Calculations on an O atom (bonded to 3 In and 1 Zn; 3.29 Å from the defect) at interstitial H (charge +1; as a hydroxyl; nearest metals Zn at 2.5 Å, In at 2.5 Å, In at 2.8 Å, In at 2.9 Å and Ga at 2.9 Å) in amorphous In-Ga-Zn oxide (In:Ga:Zn = 3:1:2) with r2SCAN (remark: such values missed their lab check; a learned potential made the glass) yield a nuclear quadrupole coupling constant C_Q of ¹⁷O of -3.42 MHz and an asymmetry parameter η of the electric field gradient tensor of 0.15.
Calculations on an O atom (bonded to 2 In, 1 Ga and 1 Zn; 3.92 Å from the defect) at interstitial H (charge -1; as a hydroxyl; nearest metals Ga at 2.4 Å, In at 2.5 Å, Ga at 2.7 Å, Zn at 2.7 Å and In at 2.7 Å) in amorphous oxide with a metal composition of In:Ga:Zn = 2:1:1 with HSE06 on r2SCAN geometries (remark: such values missed their lab check; a learned potential made the glass; metals trap two of the electrons, and in HSE06 such forms are almost never as stable as charge +1; includes a lasting rearrangement of the glass) yield a nuclear quadrupole coupling constant C_Q of ¹⁷O of -2.11 MHz.
Calculations on an O atom (bonded to 3 In at 2.05 to 2.18 Å) in amorphous In-Zn oxide (In:Zn = 5:1) (defect-free, quenched sample 6) with LAK on r2SCAN geometries (remark: such values missed their lab check; a learned potential made the glass) yield a nuclear quadrupole coupling constant C_Q of ¹⁷O of 1.78 MHz.
Calculations on an O atom (bonded to 3 Zn; 3.07 Å from the defect) at interstitial H (charge +1; as a hydroxyl; nearest metals Zn at 2.4 Å, Zn at 2.4 Å, Zn at 2.5 Å, In at 2.7 Å and Zn at 2.7 Å) in amorphous ternary oxide containing indium and zinc in a mole ratio of 1 to 5 with LAK on r2SCAN geometries (remark: such values missed their lab check; a learned potential made the glass) yield a nuclear quadrupole coupling constant C_Q of ¹⁷O of 2.49 MHz.
Calculations on an O atom (bonded to 2 In and 1 Ga; 3.78 Å from the defect) at interstitial H (charge -1; as a hydroxyl; nearest metals Ga at 2.4 Å, Ga at 2.5 Å, In at 2.6 Å, Ga at 2.7 Å and In at 2.9 Å) in amorphous oxide with a metal composition of In:Ga:Zn = 2:3:1 with LAK on r2SCAN geometries (remark: such values missed their lab check; a learned potential made the glass; it may ionize in a larger cell; metals trap two of the electrons, and in HSE06 such forms are almost never as stable as charge +1) yield a nuclear quadrupole coupling constant C_Q of ¹⁷O of 5.08 MHz.
With HSE06 on r2SCAN geometries, we obtain for an O atom (bonded to 1 Ga and 3 Zn; 3.16 Å from the defect) at an O vacancy with one H 2.4 Å away (charge -1; as H on metal; the missing O was bonded to 1 Ga and 2 Zn; the metals nearest to the vacant site are Zn at 1.5 Å, Ga at 1.6 Å, Zn at 1.6 Å, Zn at 3.5 Å and Ga at 3.6 Å) in reduced-density amorphous InGaZnO₄ (ρ = 5.24 g cm⁻³) (remark: such values missed their lab check; a learned potential made the glass; metals trap two of the electrons, and in HSE06 such forms are almost never as stable as charge +1) a nuclear quadrupole coupling constant C_Q of ¹⁷O of -2.01 MHz.
Calculations on an O atom (bonded to 2 In and 1 Ga at 1.79 to 2.08 Å) in amorphous In-Ga-Zn oxide (In:Ga:Zn = 3:1:1) (defect-free, quenched sample 8) with LAK on r2SCAN geometries (remark: such values missed their lab check; a learned potential made the glass) yield a nuclear quadrupole coupling constant C_Q of ¹⁷O of 4.46 MHz.
With LAK on r2SCAN geometries, we obtain for an O atom (bonded to 1 Ga and 2 Zn; 3.40 Å from the defect) at an O vacancy with one H 2.6 Å away (charge -1; as H on metal; the missing O was bonded to 3 Ga; the metals nearest to the vacant site are Ga at 1.4 Å, Ga at 1.6 Å, Ga at 2.2 Å, Ga at 3.4 Å and Zn at 3.4 Å) in amorphous Ga-Zn oxide (Ga:Zn = 2:1) (remark: such values missed their lab check; a learned potential made the glass; metals trap two of the electrons) a nuclear quadrupole coupling constant C_Q of ¹⁷O of -3.72 MHz.
With r2SCAN, we obtain for an O atom (bonded to 3 In and 1 Ga; to 2 In and 1 Ga without the defect; 2.96 Å from the defect) at interstitial H (charge -1; as a hydroxyl; nearest metals Ga at 2.6 Å, Ga at 2.6 Å, In at 2.6 Å, Ga at 2.6 Å and In at 2.7 Å) in amorphous In-Ga-Zn oxide (In:Ga:Zn = 3:2:1) (remark: such values missed their lab check; a learned potential made the glass; it may ionize in a larger cell; metals trap two of the electrons, and in HSE06 such forms are almost never as stable as charge +1) a nuclear quadrupole coupling constant C_Q of ¹⁷O of 3.16 MHz and an asymmetry parameter η of the electric field gradient tensor of 0.48.
Calculations on an O atom (bonded to 3 In and 1 Zn at 1.90 to 2.52 Å) in amorphous oxide with a metal composition of In:Ga:Zn = 1:1:2 (defect-free quenched configuration #8) with r2SCAN with semicore states (remark: such values missed their lab check; a learned potential made the glass) yield a nuclear quadrupole coupling constant C_Q of ¹⁷O of -2.09 MHz.
With HSE06 on r2SCAN geometries, we obtain for an O atom (bonded to 1 Ga and 2 Zn; 3.44 Å from the defect) at an O vacancy holding one H (charge -1; as H on metal; the missing O was bonded to 1 Ga and 3 Zn; nearest metals Zn at 1.3 Å, Ga at 1.7 Å, Zn at 2.0 Å, Zn at 2.1 Å and Zn at 3.2 Å) in amorphous Ga-Zn oxide (Ga:Zn = 1:2) (remark: such values missed their lab check; a learned potential made the glass; it may ionize in a larger cell; metals trap two of the electrons, and in HSE06 such forms are almost never as stable as charge +1) a nuclear quadrupole coupling constant C_Q of ¹⁷O of 4.35 MHz.
With r2SCAN, we obtain for an O atom (bonded to 1 In and 3 Ga; to 3 Ga without the defect; 2.93 Å from the defect) at an O vacancy holding two H (charge 0; as two H on metals; the missing O was bonded to 3 Ga; nearest metals Ga at 1.9 Å, Ga at 1.9 Å, Ga at 2.1 Å, Ga at 3.1 Å and Ga at 3.6 Å) in amorphous ternary oxide containing indium and gallium in a mole ratio of 1 to 5 (remark: such values missed their lab check; a learned potential made the glass) a nuclear quadrupole coupling constant C_Q of ¹⁷O of 5.17 MHz and an asymmetry parameter η of the electric field gradient tensor of 0.64.
With r2SCAN, we obtain for an O atom (bonded to 2 Ga and 1 Zn; 3.71 Å from the defect) at interstitial H (charge +1; as a hydroxyl; nearest metals Ga at 2.4 Å, Zn at 2.6 Å, Zn at 2.6 Å, Ga at 2.8 Å and Zn at 3.1 Å) in amorphous In-Ga-Zn oxide (In:Ga:Zn = 1:3:6) (remark: such values missed their lab check; a learned potential made the glass) a nuclear quadrupole coupling constant C_Q of ¹⁷O of 4.39 MHz and an asymmetry parameter η of the electric field gradient tensor of 0.75.
With r2SCAN, we obtain for an O atom (bonded to 1 In and 2 Zn; 2.76 Å from the defect) at interstitial H (charge +1; as a hydroxyl; nearest metals Zn at 2.3 Å, Zn at 2.3 Å, Zn at 2.6 Å, Zn at 2.9 Å and In at 3.0 Å) in amorphous ternary oxide containing indium and zinc in a mole ratio of 1 to 1 (remark: such values missed their lab check; a learned potential made the glass) a nuclear quadrupole coupling constant C_Q of ¹⁷O of 4.91 MHz and an asymmetry parameter η of the electric field gradient tensor of 0.51.
With r2SCAN with semicore states, we obtain for an O atom (bonded to 3 In and 1 Ga at 1.89 to 2.37 Å) in amorphous ternary oxide containing indium and gallium in a mole ratio of 1 to 1 (defect-free quenched configuration #8) (remark: such values missed their lab check; a learned potential made the glass) a nuclear quadrupole coupling constant C_Q of ¹⁷O of -2.31 MHz.
With r2SCAN with semicore states, we obtain for an O atom (bonded to 1 In and 3 Ga at 1.95 to 2.24 Å) in amorphous In-Ga oxide (In:Ga = 1:2) (defect-free, quenched sample 6) (remark: such values missed their lab check; a learned potential made the glass) a nuclear quadrupole coupling constant C_Q of ¹⁷O of -2.41 MHz.
With LAK on r2SCAN geometries, we obtain for an O atom (bonded to 2 Ga and 1 Zn at 1.83 to 1.96 Å) in amorphous ternary oxide containing gallium and zinc in a mole ratio of 5 to 1 (defect-free quenched configuration #5) (remark: such values missed their lab check; a learned potential made the glass) a nuclear quadrupole coupling constant C_Q of ¹⁷O of 5.29 MHz.
With r2SCAN, we obtain for an O atom (bonded to 2 Ga and 2 Zn; to 2 Ga and 1 Zn without the defect; 3.63 Å from the defect) at an O vacancy (charge 0; the missing O was bonded to 1 Ga and 3 Zn; nearest metals Ga at 1.6 Å, Zn at 1.7 Å, Zn at 2.6 Å, Zn at 2.8 Å and Ga at 3.2 Å) in amorphous ternary oxide containing gallium and zinc in a mole ratio of 1 to 5 (remark: such values missed their lab check; a learned potential made the glass) a nuclear quadrupole coupling constant C_Q of ¹⁷O of -3.75 MHz and an asymmetry parameter η of the electric field gradient tensor of 0.73.
Calculations on an O atom (bonded to 4 Zn at 1.95 to 2.04 Å) in amorphous ternary oxide containing gallium and zinc in a mole ratio of 1 to 1 (defect-free quenched configuration #7) with r2SCAN with semicore states (remark: such values missed their lab check; a learned potential made the glass) yield a nuclear quadrupole coupling constant C_Q of ¹⁷O of -2.90 MHz.
Calculations on an O atom (bonded to 3 In and 1 Zn; 3.49 Å from the defect) at an O vacancy holding two H (charge +2; as one H on metal and a hydroxyl; the missing O was bonded to 3 In and 1 Ga; nearest metals Ga at 1.8 Å, In at 2.2 Å, In at 2.5 Å, In at 2.8 Å and In at 3.6 Å) in amorphous oxide with a metal composition of In:Ga:Zn = 10:1:1 with LAK on r2SCAN geometries (remark: such values missed their lab check; a learned potential made the glass; includes a lasting rearrangement of the glass) yield a nuclear quadrupole coupling constant C_Q of ¹⁷O of 3.18 MHz.
Calculations on an O atom (bonded to 1 In, 1 Ga and 1 Zn; 3.68 Å from the defect) at interstitial H (charge +1; as a hydroxyl; nearest metals Zn at 2.5 Å, In at 2.7 Å, Zn at 2.7 Å, In at 2.8 Å and In at 3.5 Å) in amorphous oxide with a metal composition of In:Ga:Zn = 2:1:2 with LAK on r2SCAN geometries (remark: such values missed their lab check; a learned potential made the glass; includes a lasting rearrangement of the glass) yield a nuclear quadrupole coupling constant C_Q of ¹⁷O of 4.20 MHz.
With HSE06 on r2SCAN geometries, we obtain for an O atom (bonded to 1 In and 3 Ga; to 1 In and 2 Ga without the defect; 3.20 Å from the defect) at an O vacancy holding one H (charge +1; as H on metal; the missing O was bonded to 2 Ga; nearest metals Ga at 1.8 Å, Ga at 2.4 Å, Zn at 2.7 Å, Ga at 2.9 Å and Zn at 3.0 Å) in amorphous oxide with a metal composition of In:Ga:Zn = 1:4:1 (remark: such values missed their lab check; a learned potential made the glass) a nuclear quadrupole coupling constant C_Q of ¹⁷O of -2.68 MHz.
With LAK on r2SCAN geometries, we obtain for an O atom (bonded to 2 Ga and 1 Zn at 1.84 to 1.96 Å) in amorphous oxide with a metal composition of In:Ga:Zn = 1:1:4 (defect-free quenched configuration #5) (remark: such values missed their lab check; a learned potential made the glass) a nuclear quadrupole coupling constant C_Q of ¹⁷O of 4.31 MHz.
With LAK on r2SCAN geometries, we obtain for an O atom (bonded to 3 Ga at 1.85 to 1.95 Å) (the 3rd highest in coupling of 4 such) in amorphous Ga2O3 (defect-free, quenched sample 7) (remark: such values missed their lab check; a learned potential made the glass) a nuclear quadrupole coupling constant C_Q of ¹⁷O of 5.17 MHz.
Calculations on an O atom (bonded to 4 In; 3.30 Å from the defect) at an O vacancy (charge 0; the missing O was bonded to 1 In and 3 Zn; nearest metals Zn at 1.6 Å, In at 1.6 Å, Zn at 2.2 Å, Zn at 2.8 Å and In at 3.3 Å) in amorphous ternary oxide containing indium and zinc in a mole ratio of 1 to 2 with HSE06 on r2SCAN geometries (remark: such values missed their lab check; a learned potential made the glass; it may ionize in a larger cell) yield a nuclear quadrupole coupling constant C_Q of ¹⁷O of -1.61 MHz.
Calculations on an O atom (bonded to 3 In and 1 Ga; 3.00 Å from the defect) at an O vacancy with one H 3.6 Å away (charge -1; as H on metal; the missing O was bonded to 3 In and 1 Ga; the metals nearest to the vacant site are Ga at 1.3 Å, In at 1.7 Å, In at 2.6 Å, In at 2.6 Å and In at 3.7 Å) in amorphous In-Ga oxide (In:Ga = 3:1) with LAK on r2SCAN geometries (remark: such values missed their lab check; a learned potential made the glass; metals trap two of the electrons, and in HSE06 such forms are almost never as stable as charge +1) yield a nuclear quadrupole coupling constant C_Q of ¹⁷O of 2.79 MHz.
With LAK on r2SCAN geometries, we obtain for an O atom (bonded to 3 In and 1 Zn; 3.08 Å from the defect) at an O vacancy holding two H (charge 0; as two H on metals; the missing O was bonded to 3 In and 1 Zn; nearest metals In at 1.7 Å, Zn at 2.3 Å, In at 2.4 Å, In at 2.7 Å and In at 3.6 Å) in amorphous ternary oxide containing indium and zinc in a mole ratio of 1 to 3 (remark: such values missed their lab check; a learned potential made the glass) a nuclear quadrupole coupling constant C_Q of ¹⁷O of -1.76 MHz.
Calculations on an O atom (neighbours Zn at 1.99 Å (which has 4 O), Zn at 2.00 Å (4 O), In at 2.33 Å (6 O), In at 2.42 Å (6 O), In at 2.58 Å (6 O); 2.69 Å from the defect) at an O vacancy holding one H (charge -1; as H on metal; the missing O was bonded to 1 In and 3 Zn; nearest metals Zn at 2.0 Å, Zn at 2.2 Å, In at 2.2 Å, Zn at 2.4 Å and Zn at 3.2 Å) in amorphous oxide with a metal composition of In:Ga:Zn = 2:1:3 with HSE06 on r2SCAN geometries (remark: such values missed their lab check; a learned potential made the glass; it may ionize in a larger cell; metals trap two of the electrons, and in HSE06 such forms are almost never as stable as charge +1; the sign means little, as η is near 1) yield a nuclear quadrupole coupling constant C_Q of ¹⁷O of 1.97 MHz and an asymmetry parameter η of the electric field gradient tensor of 0.97.
Calculations on an O atom (bonded to 3 In and 1 Ga; 3.44 Å from the defect) at interstitial H (charge -1; as H on metal; nearest metals In at 2.0 Å, In at 2.0 Å, Ga at 3.0 Å, Ga at 3.2 Å and In at 3.5 Å) in amorphous ternary oxide containing indium and gallium in a mole ratio of 2 to 1 with r2SCAN (remark: such values missed their lab check; a learned potential made the glass; usually not the lowest form at this charge; includes a lasting rearrangement of the glass) yield a nuclear quadrupole coupling constant C_Q of ¹⁷O of -3.65 MHz and an asymmetry parameter η of the electric field gradient tensor of 0.45.
With LAK on r2SCAN geometries, we obtain for an O atom (bonded to 1 In, 2 Ga and 1 Zn at 1.91 to 2.44 Å) in amorphous oxide with a metal composition of In:Ga:Zn = 1:2:1 (defect-free quenched configuration #6) (remark: such values missed their lab check; a learned potential made the glass) a nuclear quadrupole coupling constant C_Q of ¹⁷O of -3.63 MHz.
Calculations on an O atom (bonded to 1 In, 1 Ga and 2 Zn; 3.52 Å from the defect) at interstitial H (charge -1; as a hydroxyl; nearest metals In at 2.7 Å, Zn at 2.7 Å, Ga at 2.8 Å, Zn at 2.8 Å and Zn at 3.3 Å) in amorphous oxide with a metal composition of In:Ga:Zn = 5:1:6 with r2SCAN (remark: such values missed their lab check; a learned potential made the glass; it may ionize in a larger cell; metals trap two of the electrons, and in HSE06 such forms are almost never as stable as charge +1) yield a nuclear quadrupole coupling constant C_Q of ¹⁷O of -2.04 MHz and an asymmetry parameter η of the electric field gradient tensor of 0.80.
Calculations on an O atom (bonded to 4 In at 2.02 to 2.33 Å) in a-In₂O₃ (defect-free quenched configuration #5) with LAK on r2SCAN geometries (remark: such values missed their lab check; a learned potential made the glass; the sign means little, as η is near 1) yield a nuclear quadrupole coupling constant C_Q of ¹⁷O of 1.77 MHz.